r2SCAN+rVV10 gives AuGeTe4 [C2/m] a volume of 26 Å³/atom.